{"formula": "m-HfO2", "case": "substitutional Sn on the Hf site (SnHf), charge -1, spin 1/2, about C1 symmetry", "xc": "DD-PBE0 on HSE06 geometries", "remark": "this charge is never the stable one", "net spin on all the Hf atoms [electrons]": 0.09, "net spin on all the O atoms [electrons]": 0.51, "net spin on all the Sn atoms [electrons]": 0.41}